Computed values

Re2S3Te (space group Imm2), on the lattice of W2S3Te / PBE+D3(BJ) / mean NN distance: 2.442 angstrom / average of the 6 shortest interatomic distances from the Re site: 2.499 angstrom
HgTe₇Zn₆ (space group No. 160) / PBE / ρ: 5.779 g cm⁻³ / mean NN distance: 2.686 angstrom / lattice parameter a: 4.415 angstrom / c-axis lattice parameter: 75.89 angstrom / average of the 4 shortest interatomic distances from the Zn site: 2.689 angstrom
AlCoNbNi (space group No. 99) / r2SCAN / DOS within ~0.2 eV of EF: 0.579 states/eV per atom / mean carrier speed at the Fermi energy: 3.865 10⁵ m/s / degree of spin polarisation around EF: -3.92 % / maximum spin magnetic moment on a single atom: 0.413 μB
Ge₂Sc₂Te₅ (space group No. 164), P-3m1 site ordering, fraction of unlike pairs = 0% / optB88-vdW (remark: doubtful: it includes the strain energy of another functional's geometry) / E_form: -0.64 eV atom⁻¹